Calculated properties

[r2SCAN+rVV10 on r2SCAN geometries] Sn interstitial in a-AlN, ground-state site in each structural model, averaged over models (remark: not checked against measurements; a learned potential made the glass; a charge between them is left out, as it didn't stay on the guest): (+2/+4) thermodynamic transition level above the valence band edge = 0.28 eV
[r²SCAN] argutite (GeO2), Ni substituting for Ge, global-minimum configuration found for each charge state (remark: not checked against measurements): (-2/-1) thermodynamic transition level above the valence band edge = 1.77 eV, pressure coefficient of the (-1/-2) charge transition level with respect to the valence band edge = 24 meV/GPa, pressure coefficient of the depth of the (-1/-2) charge transition level below the conduction band edge = 27 meV/GPa
[HSE06] O interstitial defect in a low-density amorphous InGaZnO4 network (5.24 g cm⁻³), at a site where it rests at charge 0 as a peroxide ion, with O bonded to Ga at 1.93 Å, In at 2.14 Å, and O bonded to In at 2.24 Å, Zn at 2.31 Å, In at 2.31 Å (remark: a learned potential made the glass; not checked against measurements, and a related check on crystals missed; one site in one model): (-2/0) thermodynamic transition level above the valence band edge = 1.66 eV
[HSE06] baddeleyite-type HfO2, interstitial Fe (remark: a lower state may be missing; less sure for a partly filled d or f shell; the host's gap may be too narrow; this method missed its lab check): (+2/+3) thermodynamic transition level above the valence band edge = 1.73 eV, (+2/+3) thermodynamic transition level below the conduction band edge = 3.95 eV, (+1/+2) thermodynamic transition level above the valence band edge = 3.45 eV, (+1/+2) thermodynamic transition level below the conduction band edge = 2.23 eV, (0/+1) thermodynamic transition level above the valence band edge = 4.72 eV, (0/+1) thermodynamic transition level below the conduction band edge = 0.96 eV
[r²SCAN] interstitial Na atom in organosilicate glass (SiCOH) with CH3:Si = 1:1, ground-state site in each structural model, averaged over models (remark: not checked against measurements; the glass is a bond-switching model): (0/+1) thermodynamic transition level above the valence band edge = 5.12 eV
[r2SCAN with HSE06 band edges] 3C-SiC, Ba substituting for C (remark: an unsure finite-size correction): (+3/+4) thermodynamic transition level above the valence band edge = 0.79 eV, (+3/+4) thermodynamic transition level below the conduction band edge = 1.44 eV, (+2/+3) thermodynamic transition level above the valence band edge = 1.11 eV, (+2/+3) thermodynamic transition level below the conduction band edge = 1.12 eV
[DD-RSH-CAM + a hydrogenic model with r2SCAN's band mass] cubic Al1 Sb1 (space group F-43m), C substituting for Sb (remark: spin-orbit coupling matters here, and is left out; this method missed its lab check): (-1/0) thermodynamic transition level above the valence band edge = 0.06 eV, (-1/0) thermodynamic transition level below the conduction band edge = 1.74 eV
[r²SCAN] diamond-cubic Ge (space group Fd-3m), N at a substitutional site, spin-polarized, total moment 0 μB at charge state +1 and 1 μB at charge state 0 (remark: this method missed its lab check): (0/+1) thermodynamic transition level above the valence band edge = 0.06 eV, (0/+1) thermodynamic transition level below the conduction band edge = 0.38 eV
[HSE06] N on O's site in amorphous In-Ga-Zn oxide (In:Ga:Zn = 3:1:2), at an O site originally bonded to Ga at 1.88 Å, Zn at 1.98 Å, In at 2.11 Å, In at 2.27 Å (remark: a learned potential made the glass; not checked against measurements, and a related check on crystals missed; one site in one model; may include the glass's own relaxation): (-1/+1) thermodynamic transition level above the valence band edge = 1.25 eV
[DD-RSH-CAM] alpha-Al2O3, La substituting for Al (remark: less sure for a partly filled d or f shell; a charge may not be stable; the host's gap may be too wide): (+1/+2) thermodynamic transition level above the valence band edge = 1.83 eV, (+1/+2) thermodynamic transition level below the conduction band edge = 8.15 eV, (0/+1) thermodynamic transition level above the valence band edge = 1.96 eV, (0/+1) thermodynamic transition level below the conduction band edge = 8.02 eV
[DD-RSH-CAM] rhombohedral GeTe, Cr substituting for Ge (remark: spin-orbit coupling matters here, and is left out; less sure for a partly filled d or f shell; a charge may not be stable; this method missed its lab check): (-1/0) thermodynamic transition level above the valence band edge = 0.52 eV, (-1/0) thermodynamic transition level below the conduction band edge = 0.02 eV
[DD-r2SCAN] baddeleyite (ZrO2), vacancy on the Zr sublattice, total magnetic moment 0 μB for q = -2 and 1 μB for q = -3, metastable configuration at q = -2 (remark: one charge is never the lowest (negative U)): (-3/-2) thermodynamic transition level above the valence band edge = 1.99 eV, (-3/-2) thermodynamic transition level below the conduction band edge = 4.02 eV
[G0W0@r2SCAN + r2SCAN relaxation energies] α-Ga2O3 (space group R-3c), Pd on Ga's site (remark: less sure for a partly filled d or f shell; the host's gap may be too narrow; not converged with the cell's size; not checked against measurements): (0/+1) thermodynamic transition level above the valence band edge = 3.01 eV
[HISS] alpha-quartz SiO2 (space group P3221), vacancy on the O sublattice next to P substituting for Si, total magnetic moment 0 μB for q = +3 and 1 μB for q = +2, metastable configuration at q = +3 (remark: the pair isn't bound at some charges; an unsure charge correction; this method missed its lab check): (+2/+3) thermodynamic transition level above the valence band edge = 0.96 eV, (+2/+3) thermodynamic transition level below the conduction band edge = 8.02 eV
[r2SCAN+rVV10 with HSE06 band edges] zinc-blende GaSb (space group F-43m), Ti substituting for Ga (remark: an unsure finite-size correction; spin-orbit coupling matters here, and is left out; less sure for a partly filled d or f shell; this method missed its lab check): (0/+1) thermodynamic transition level above the valence band edge = 0.16 eV, (0/+1) thermodynamic transition level below the conduction band edge = 0.72 eV, (-1/0) thermodynamic transition level above the valence band edge = 0.59 eV, (-1/0) thermodynamic transition level below the conduction band edge = 0.28 eV
[r2SCAN with HSE06 band edges] C (space group Fd-3m), vanadium (V, which isn't a vacancy) on C's site (remark: less sure for a partly filled d or f shell; the host's gap may be too narrow; this method missed its lab check): (0/+1) thermodynamic transition level above the valence band edge = 1.56 eV, (0/+1) thermodynamic transition level below the conduction band edge = 3.74 eV, (-1/0) thermodynamic transition level above the valence band edge = 3.09 eV, (-1/0) thermodynamic transition level below the conduction band edge = 2.20 eV
[PBEsol on r2SCAN geometries] Co interstitial in a-Al2O3, ground-state site in each structural model, averaged over models (remark: not checked against measurements; a learned potential made the glass; an electronic state is unsure): (+2/+3) thermodynamic transition level above the valence band edge = 0.00 eV
[G0W0@r2SCAN + r2SCAN relaxation energies] alpha-AlF3 (space group R-3c), interstitial H (remark: the host's gap may be too narrow; not converged with the cell's size; not checked against measurements): (0/+1) thermodynamic transition level above the valence band edge = 9.18 eV, (-1/0) thermodynamic transition level above the valence band edge = 9.79 eV
[DD-RSH-CAM] rutile TiO2, Se substituting for O: (0/+4) thermodynamic transition level above the valence band edge = 2.86 eV, (0/+4) thermodynamic transition level below the conduction band edge = 1.21 eV
[r2SCAN with HSE06 band edges] c-BN, interstitial Ni (remark: a lower state may be missing; less sure for a partly filled d or f shell; an unsure finite-size correction; the host's gap may be too narrow): (+1/+2) thermodynamic transition level above the valence band edge = 1.68 eV, (+1/+2) thermodynamic transition level below the conduction band edge = 4.11 eV
[r2SCAN+rVV10 on r2SCAN geometries] an extra Ca atom in organosilicate glass (SiCOH) with CH2 as a quarter of its bridges, mean over cells' lowest sites (remark: not checked against measurements; the glass is a bond-switching model): (0/+2) thermodynamic transition level above the valence band edge = 3.07 eV
[HSE06] β-Si3N4, vacancy on the N sublattice next to Ge substituting for Si, on N bonded to 3 Si at 1.73 Å on average, magnetization 0 μB per cell at charge +1 and 1 μB per cell at charge 0, not the lowest-energy form at charge +1: (0/+1) thermodynamic transition level above the valence band edge = 2.59 eV, (0/+1) thermodynamic transition level below the conduction band edge = 3.18 eV
[HSE06] interstitial O in amorphous In-Zn oxide (In:Zn = 1:5), at a site where it rests at charge 0 as a peroxide ion, with O bonded to In at 2.19 Å, Zn at 2.32 Å, and O bonded to Zn at 1.99 Å, Zn at 2.02 Å, In at 2.34 Å (remark: a learned potential made the glass; not checked against measurements, and a related check on crystals missed; one site in one model; includes a lasting rearrangement of the glass): (-2/0) thermodynamic transition level above the valence band edge = 1.00 eV
[r²SCAN] hexagonal La2O3 (space group P-3m1), oxygen–lanthanum divacancy, global-minimum configuration found for each charge state (remark: the pair may not be bound; its two charges lie on unlike sites or axes; one charge would lose its carrier to a band; not checked against measurements): (-3/-2) thermodynamic transition level above the valence band edge = 4.36 eV, pressure coefficient of the (-2/-3) charge transition level with respect to the valence band edge = 50 meV/GPa, pressure coefficient of the depth of the (-2/-3) charge transition level below the conduction band edge = -48 meV/GPa
[HISS] wurtzite GaN (space group P63mc), Mn on Ga's site next to a vacancy of Ga, net spin 3 μB at charge -2 and 4 μB at charge -3 (remark: this method missed its lab check): (-3/-2) thermodynamic transition level above the valence band edge = 2.37 eV, (-3/-2) thermodynamic transition level below the conduction band edge = 1.68 eV
[HSE06] cubic Y2O3, B substituting for O (remark: a charge may not be stable; the carriers may be the host's own; the host's gap may be too narrow): (-3/-1) thermodynamic transition level above the valence band edge = 5.37 eV, (-3/-1) thermodynamic transition level below the conduction band edge = 0.28 eV
[r2SCAN with HSE06 band edges] InAl7N8 (space group Cm), C on N's site, an ordered alloy, on the 2a site with 4 Al neighbours at a mean 1.92 Å (remark: the host's gap may be too narrow; this method missed its lab check): (0/+1) thermodynamic transition level above the valence band edge = 0.58 eV, (0/+1) thermodynamic transition level below the conduction band edge = 3.95 eV, (-1/0) thermodynamic transition level above the valence band edge = 1.76 eV, (-1/0) thermodynamic transition level below the conduction band edge = 2.77 eV
[DD-PBE0 on r2SCAN geometries] additional ruthenium atom in an amorphous SiOCN matrix containing 11% hydrogen, ground-state site in each structural model, averaged over models (remark: not checked against measurements; the glass is a bond-switching model; this method may prefer other sites): (+1/+2) thermodynamic transition level above the valence band edge = 2.20 eV, (0/+1) thermodynamic transition level above the valence band edge = 2.94 eV
[DD-RSH-CAM] HfZrO4 (space group P21), Ga on Zr's site, an ordered alloy (remark: this method missed its lab check): (-1/+1) thermodynamic transition level above the valence band edge = 1.93 eV, (-1/+1) thermodynamic transition level below the conduction band edge = 4.81 eV
[HSE06] CN on Te's site in free-standing monolayer 2H-MoTe2 (remark: such values missed their lab check): (0/+1) thermodynamic transition level above the valence band edge = 0.80 eV, (0/+1) thermodynamic transition level below the conduction band edge = 0.77 eV, vacuum-aligned ε(+1/0) = -4.42 eV, (-1/0) thermodynamic transition level above the valence band edge = 1.36 eV, (-1/0) thermodynamic transition level below the conduction band edge = 0.20 eV, vacuum-aligned ε(0/-1) = -3.85 eV
[r2SCAN with HSE06 band edges] sinoite (Si2ON2), interstitial Al (remark: a lower state may be missing; an unsure finite-size correction; the host's gap may be too narrow): (+2/+3) thermodynamic transition level above the valence band edge = 2.14 eV, (+2/+3) thermodynamic transition level below the conduction band edge = 4.47 eV, (+1/+2) thermodynamic transition level above the valence band edge = 2.75 eV, (+1/+2) thermodynamic transition level below the conduction band edge = 3.87 eV
[HSE06] tin ad-atom on a single freestanding sheet of 2H-phase MoSe2 (remark: such values missed their lab check): (0/+1) thermodynamic transition level above the valence band edge = 0.93 eV, (0/+1) thermodynamic transition level below the conduction band edge = 1.05 eV, vacuum-aligned ε(+1/0) = -4.79 eV